We ran r2SCAN+rVV10 on SrCa2Sn3Te6 (space group C2/m) and found that its field gradient Vzz (Sr) is 0.90 ×10²¹ V/m², its field gradient's asymmetry (Sr) is 0.74, its quadrupole coupling size (Sr) is 6.64 MHz, its highest NQR line (Sr) is 1.06 MHz, its field gradient Vzz (Ca) is -0.37 ×10²¹ V/m² and its field gradient's asymmetry (Ca) is 0.08.
When K₃NdAc₂Te₆ (space group C2/m) is calculated with HSE06 (remark: 4f levels left out), the computed band gap is 2.28 eV.
We ran r2SCAN on Ca4Ga2Sn5 (space group P2/m) and found that its absorption of a small sphere in water (400 to 700 nm) is 13 μm²/μm³ and its absorption of a small sphere in water (700 to 1350 nm) is 7.2 μm²/μm³.
When Sc₂TeSe (space group P6₃/mmc) is calculated with r2SCAN, the nearest neighbours (Sc–Se) is 2.70 Å and the nearest neighbours (Sc–Te) is 2.97 Å.